When Cd3HgSTe3 in P3m1, No. 156 is calculated with DFT-PBEsol, the incompressibility is 44 GPa.
When AlB2-type CrB2 is calculated with DFT-PBE, the magnetization M is 0.26 μB/atom.
We ran DFT-r2SCAN on LiCo6P4 in P-6m2, No. 187 and found that its cell parameter a is 6.468 Å and its lattice constant c is 3.316 Å.
We ran PET-OMat-S (machine-learned potential) on Sc2AlN3 in Cmc21 and found that its V/N is 12.5 A^3/atom.
When Sr2HfZrS6 in I4/m, No. 87 is calculated with DFT (LDA), the crystal density is 4.736 g cm⁻³, the mean nearest-neighbor separation is 2.578 Å, the cell parameter a is 6.680 Å, the lattice constant c is 10.02 Å and the mean S–neighbor distance (2 nearest neighbors) is 2.487 Å.
We ran DFT (LDA) on Cs2LiGaHF5 in Cm, No. 8 (remark: doubtful) and found that its mh* (harmonic average over directions) is 6.809 m₀.
We ran DFT-r2SCAN on Cu substituting for Mg (next to 2 As and 3 Br) in Mg4AsBr3Cl2 in P-62m (25% Cu) and found that its cell parameter a is 7.489 Å, its lattice constant c is 5.350 Å, its average of the 5 shortest interatomic distances from the doping site is 2.560 Å and its volume change per atom is -1.651 %.
When the (100) surface of IrPdSi2 in Pmn21 (3.5 Å film) is calculated with DFT (LDA) (remark: doubtful: it includes the strain energy of another functional's geometry), the surface formation energy is 1.91 J/m^2.
When a sheet of HfSeTe is calculated with DFT-HSE06, the calculated band gap is 0.37 eV.
We ran DFT-PBE on Pb2LaNbS6 in Pmm2 (remark: doubtful: the gap is so narrow that the bands may be inverted) and found that its mh* (harmonic average over directions) is 0.874 m₀.
We ran DFT-r2SCAN on RuCoNiGe6 in P3m1, No. 156 and found that its density of states within about 0.2 eV of the Fermi energy is 0.453 states/eV per atom.
We ran rigid-ion Morse (force field) on MgSn2O5 in Cmcm, No. 63 and found that its V/N is 13.0 A^3/atom.
We ran DFT-PBE on the neutral Si vacancy (site 2 of 5) in SnSi5Ge6 in Pm, No. 6 (24-atom simulation cell, with respect to the elemental phases) (remark: doubtful) and found that its formation enthalpy is 2.07 eV.
We ran MACE-MPA-0 (machine-learned potential) on Li2TaNbO6(11-20) in R-3, No. 148 (10.4 Å thick) (remark: doubtful: the cells may differ in a second way, such as a distortion that only some of them made, so their differences needn't come from the stated change) and found that its surface formation energy is 0.87 J/m^2.
We ran MACE-MPA-0+D3(BJ) (machine-learned potential) on a neutral Mo-on-W antisite in WMoS2Se2 in P3m1 (24-atom cell, from the pure elements) and found that its formation enthalpy is -0.27 eV.
When Fe2CoNi(110) in P4/mmm, No. 123 (5.1 Å thick) is calculated with DFT (LDA), the vacuum work function is 5.16 eV.